First-principles data

Formula & Symmetry & System & Method & Energy of cleavage [J/m2] \\
\hline
InGaSeTe & R3m, #160 & 2D sheet, 2-layer & DFT (LDA) & 0.2 \\